C adatoms on the Si-terminated (011) surface of MnP-type RhSi (axes b < a < c), 1.58 nm² surface supercell
functional: RPBE//rev-vdW-DF2
remark: not checked against measurements; the surface itself rearranges; lies above a mixture of thinner and denser layers in rev-vdW-DF2
ΔEf per adsorbate at 5.1 nm^-2 vs. CH₄(g) and H₂(g), mean: 3.26 eV
ΔEf per adsorbate at 7.6 nm^-2 vs. CH₄(g) and H₂(g), mean: 3.28 eV

CHC-covered Ni/Si-terminated NiSi(111), 1.16 nm² surface supercell
functional: r²SCAN+rVV10//rev-vdW-DF2
remark: not checked against measurements; the surface itself rearranges
ΔEf per adsorbate at 10.4 nm^-2 vs. CH₄(g) and H₂(g), mean: 4.06 eV

an adlayer of atomic C on Si-terminated NbSi2(10-12), 1.53 nm² cell
functional: RPBE//rev-vdW-DF2
remark: not checked against measurements
ΔEf per adsorbate at 0.7 nm^-2 vs. CH₄(g) and H₂(g), mean: 2.16 eV

an adlayer of CN on Si-terminated IrSi(011) (axes b < a < c), 1.57 nm² cell
functional: optB88-vdW//rev-vdW-DF2
remark: not checked against measurements; the surface itself rearranges; at best metastable in rev-vdW-DF2
adsorbate formation energy, averaged over all adsorbates at 12.7/nm², with respect to CH₄(g), NH₃(g) and H₂(g): 3.11 eV

OH-covered N/Ti-terminated TiN(100), 1.07 nm² surface supercell
functional: r²SCAN+rVV10//rev-vdW-DF2
remark: not checked against measurements
ΔEf per adsorbate at 12.1 nm^-2 vs. H₂O(g) and H₂(g), mean: -1.05 eV

adlayer of atomic Ru on Ru(101̄1), 0.93 nm² surface supercell
functional: rev-vdW-DF2
remark: not checked against measurements
mean formation energy per adsorbate at 1.1 per nm², against Ru(s): 0.82 eV
mean formation energy per adsorbate at 15.1 per nm², against Ru(s): -0.02 eV

N(CH₃)₂-covered Si/Ti-terminated Ti₅Si₃(0001), 1.44 nm² surface supercell
functional: r²SCAN+rVV10//rev-vdW-DF2
remark: not checked against measurements; the surface itself rearranges; run without spin, with rev-vdW-DF2's change with spin added
adsorbate formation energy, averaged over all adsorbates at 4.9/nm², with respect to CH₄(g), NH₃(g) and H₂(g): 1.12 eV

layer of adsorbed NH₂ on Si-terminated HfSi(210) (lattice parameters b < c < a), 1.07 nm² surface supercell
functional: optB88-vdW//rev-vdW-DF2
remark: not checked against measurements; the surface itself rearranges
ΔEf per adsorbate at 9.4 nm^-2 vs. NH₃(g) and H₂(g), mean: -0.64 eV

layer of adsorbed C2H5C5H4 on a Mo(110) slab, 1.12 nm² surface supercell
functional: r²SCAN+rVV10//rev-vdW-DF2
remark: not checked against measurements; at best metastable in rev-vdW-DF2; a forced packing, past saturation
ΔEf per adsorbate at 4.5 nm^-2 vs. CH₄(g) and H₂(g), mean: 6.68 eV

OH-covered Al/Sc-terminated Al₃Sc(111), 1.16 nm² surface supercell
functional: RPBE//rev-vdW-DF2
remark: not checked against measurements; the surface itself rearranges
ΔEf per adsorbate at 14.6 nm^-2 vs. H₂O(g) and H₂(g), mean: -0.80 eV

Si-terminated ZrSi₂(021) surface with an adsorbed layer of atomic nitrogen (lattice constants c < a < b), 0.92 nm² surface supercell
functional: optB88-vdW//rev-vdW-DF2
remark: not checked against measurements; the surface itself rearranges; lies above a mixture of thinner and denser layers in rev-vdW-DF2; may be far too high, as forms that rebuild the surface were set aside
mean energy of formation per adsorbate from N₂(g) at 13.1 per nm²: -1.06 eV

SiH₃-covered Si-terminated PtSi(011) (cell axes b < a < c), 1.58 nm² surface supercell
functional: RPBE//rev-vdW-DF2
remark: not checked against measurements
ΔEf per adsorbate at 0.6 nm^-2 vs. SiH₄(g) and H₂(g), mean: -0.59 eV
ΔEf per adsorbate at 2.5 nm^-2 vs. SiH₄(g) and H₂(g), mean: -0.59 eV
ΔEf per adsorbate at 3.8 nm^-2 vs. SiH₄(g) and H₂(g), mean: -0.53 eV
ΔEf per adsorbate at 5.1 nm^-2 vs. SiH₄(g) and H₂(g), mean: -0.47 eV
ΔEf per adsorbate at 5.7 nm^-2 vs. SiH₄(g) and H₂(g), mean: -0.33 eV
ΔEf per adsorbate at 6.3 nm^-2 vs. SiH₄(g) and H₂(g), mean: -0.20 eV

atomic chlorine overlayer on the Mo/Si-terminated tetragonal MoSi₂(110) surface, 1.25 nm² surface supercell
functional: RPBE//rev-vdW-DF2
remark: not checked against measurements
mean energy of formation per adsorbate from Cl₂(g) at 10.4 per nm²: -1.18 eV
mean energy of formation per adsorbate from Cl₂(g) at 11.2 per nm²: -1.03 eV

CH₃C adlayer on the Si-terminated NiSi₂(111) surface, 1.15 nm² surface supercell
functional: r²SCAN+rVV10//rev-vdW-DF2
remark: not checked against measurements
ΔEf per adsorbate at 0.9 nm^-2 vs. CH₄(g) and H₂(g), mean: 2.86 eV

Cl-covered Al₃Ti(110) surface with Al termination (atomic Cl adlayer), 1.4 nm² surface supercell
functional: optB88-vdW//rev-vdW-DF2
remark: not checked against measurements
mean energy of formation per adsorbate from Cl₂(g) at 0.7 per nm²: -2.33 eV
mean energy of formation per adsorbate from Cl₂(g) at 2.9 per nm²: -2.34 eV
mean energy of formation per adsorbate from Cl₂(g) at 4.3 per nm²: -2.34 eV

an adlayer of NH on Al-terminated Al3Ta(110), 1.4 nm² cell
functional: optB88-vdW//rev-vdW-DF2
remark: not checked against measurements; lies above a mixture of thinner and denser layers in rev-vdW-DF2
ΔEf per adsorbate at 6.5 nm^-2 vs. NH₃(g) and H₂(g), mean: -0.77 eV

adlayer of MoCp on Mo/N-terminated β-Mo2N(001), 1.08 nm² surface supercell
functional: r²SCAN+rVV10//rev-vdW-DF2
remark: not checked against measurements; a forced packing, past saturation
E_form per adsorbate (mean, 5.6 nm⁻², reference states Mo(s), CH₄(g), H₂(g)): 6.54 eV

layer of Br adatoms on the Al-terminated (110) face of gamma-phase TiAl, 1.37 nm² surface supercell
functional: rev-vdW-DF2
remark: not checked against measurements; the surface itself rearranges; at best metastable in rev-vdW-DF2; may be far too high, as forms that rebuild the surface were set aside
mean energy of formation per adsorbate from Br₂(g) at 9.5 per nm²: -1.81 eV

CN-covered Al/Rh-terminated RhAl(110), 1.01 nm² surface supercell
functional: r²SCAN+rVV10//rev-vdW-DF2
remark: not checked against measurements; the surface itself rearranges; lies above a mixture of thinner and denser layers in rev-vdW-DF2; may be far too high, as forms that rebuild the surface were set aside
adsorbate formation energy, averaged over all adsorbates at 9.9/nm², with respect to CH₄(g), NH₃(g) and H₂(g): 3.27 eV

SiF* on Ir(211), 1.09 nm² surface supercell
functional: optB88-vdW//rev-vdW-DF2
remark: at best metastable in rev-vdW-DF2
adsorbate formation energy, averaged over all adsorbates at 11.9/nm², with respect to HF(g), SiH₄(g) and H₂(g): -2.71 eV

N-covered CoSi₂(111) surface with Si termination (atomic N adlayer), 1.12 nm² surface supercell
functional: r²SCAN+rVV10//rev-vdW-DF2
remark: not checked against measurements; the surface itself rearranges; at best metastable in rev-vdW-DF2; lies above a mixture of thinner and denser layers in rev-vdW-DF2; may be too high, as it was run without spin
mean energy of formation per adsorbate from N₂(g) at 5.4 per nm²: -0.02 eV

Cl-covered RuAl(100) surface with Al termination (atomic Cl adlayer), 1.07 nm² surface supercell
functional: rev-vdW-DF2
remark: not checked against measurements
mean energy of formation per adsorbate from Cl₂(g) at 0.9 per nm²: -2.79 eV
mean energy of formation per adsorbate from Cl₂(g) at 3.7 per nm²: -2.64 eV
mean energy of formation per adsorbate from Cl₂(g) at 5.6 per nm²: -2.54 eV
mean energy of formation per adsorbate from Cl₂(g) at 7.4 per nm²: -2.47 eV
mean energy of formation per adsorbate from Cl₂(g) at 9.3 per nm²: -2.25 eV
mean energy of formation per adsorbate from Cl₂(g) at 10.2 per nm²: -2.08 eV

atomic Cl adlayer on Cu(111), 0.9 nm² surface supercell
functional: optB88-vdW//rev-vdW-DF2
mean energy of formation per adsorbate from Cl₂(g) at 8.9 per nm²: -1.78 eV
mean energy of formation per adsorbate from Cl₂(g) at 10.0 per nm²: -1.62 eV
mean energy of formation per adsorbate from Cl₂(g) at 12.2 per nm²: -1.00 eV

CHC-covered Hf/N-terminated HfN(100), 1.03 nm² surface supercell
functional: optB88-vdW//rev-vdW-DF2
remark: not checked against measurements; the surface itself rearranges; the program warned about an electronic state
ΔEf per adsorbate at 8.8 nm^-2 vs. CH₄(g) and H₂(g), mean: 3.29 eV
ΔEf per adsorbate at 9.7 nm^-2 vs. CH₄(g) and H₂(g), mean: 3.46 eV
ΔEf per adsorbate at 10.7 nm^-2 vs. CH₄(g) and H₂(g), mean: 3.62 eV

Br-covered Mo₃Si(110) surface with Si termination (atomic Br adlayer), 1.35 nm² surface supercell
functional: rev-vdW-DF2
remark: not checked against measurements; at best metastable in rev-vdW-DF2
mean energy of formation per adsorbate from Br₂(g) at 11.8 per nm²: -0.88 eV

adlayer of Cp on Si-terminated C49-TiSi2(021) (axes a < c < b), 1.9 nm² surface supercell
functional: optB88-vdW//rev-vdW-DF2
remark: not checked against measurements
ΔEf per adsorbate at 0.5 nm^-2 vs. CH₄(g) and H₂(g), mean: 5.24 eV
ΔEf per adsorbate at 1.1 nm^-2 vs. CH₄(g) and H₂(g), mean: 5.24 eV
ΔEf per adsorbate at 1.6 nm^-2 vs. CH₄(g) and H₂(g), mean: 5.26 eV
ΔEf per adsorbate at 2.1 nm^-2 vs. CH₄(g) and H₂(g), mean: 5.34 eV
ΔEf per adsorbate at 2.6 nm^-2 vs. CH₄(g) and H₂(g), mean: 5.42 eV
ΔEf per adsorbate at 3.2 nm^-2 vs. CH₄(g) and H₂(g), mean: 5.40 eV

an adlayer of NH2 on Al/Ni-terminated NiAl(110), 0.94 nm² cell
functional: rev-vdW-DF2
remark: not checked against measurements
ΔEf per adsorbate at 1.1 nm^-2 vs. NH₃(g) and H₂(g), mean: -0.45 eV
ΔEf per adsorbate at 4.3 nm^-2 vs. NH₃(g) and H₂(g), mean: -0.41 eV
ΔEf per adsorbate at 6.4 nm^-2 vs. NH₃(g) and H₂(g), mean: -0.39 eV
ΔEf per adsorbate at 8.5 nm^-2 vs. NH₃(g) and H₂(g), mean: -0.38 eV

an adlayer of atomic Ru on Ru/Si-terminated CsCl-type RuSi(110), 0.97 nm² cell
functional: r²SCAN+rVV10//rev-vdW-DF2
remark: not checked against measurements
mean formation energy per adsorbate at 1.0 per nm², against Ru(s): 1.65 eV

atomic B adlayer on Co(0001), 0.85 nm² surface supercell
functional: rev-vdW-DF2
remark: not checked against measurements; the surface itself rearranges
ΔEf per adsorbate at 23.5 nm^-2 vs. BH₃(g) and H₂(g), mean: -1.14 eV

O adatom layer on CoAl(110) terminated by both Al and Co atoms, 0.91 nm² surface supercell
functional: RPBE//rev-vdW-DF2
remark: not checked against measurements
mean energy of formation per adsorbate from O₂(g) at 1.1 per nm²: -2.67 eV
mean energy of formation per adsorbate from O₂(g) at 4.4 per nm²: -2.88 eV
mean energy of formation per adsorbate from O₂(g) at 6.6 per nm²: -2.88 eV
mean energy of formation per adsorbate from O₂(g) at 8.8 per nm²: -2.89 eV

atomic Cl adlayer on Ni(111), 0.85 nm² surface supercell
functional: r²SCAN+rVV10//rev-vdW-DF2
remark: not checked against measurements; its magnetic state may differ from rev-vdW-DF2's
mean energy of formation per adsorbate from Cl₂(g) at 10.6 per nm²: -2.04 eV

BH* on W(110), 1.14 nm² surface supercell
functional: optB88-vdW//rev-vdW-DF2
ΔEf per adsorbate at 0.9 nm^-2 vs. BH₃(g) and H₂(g), mean: -1.80 eV
ΔEf per adsorbate at 5.3 nm^-2 vs. BH₃(g) and H₂(g), mean: -1.97 eV
ΔEf per adsorbate at 7.9 nm^-2 vs. BH₃(g) and H₂(g), mean: -1.91 eV
ΔEf per adsorbate at 14.1 nm^-2 vs. BH₃(g) and H₂(g), mean: -1.84 eV
ΔEf per adsorbate at 16.7 nm^-2 vs. BH₃(g) and H₂(g), mean: -1.71 eV
ΔEf per adsorbate at 19.3 nm^-2 vs. BH₃(g) and H₂(g), mean: -1.57 eV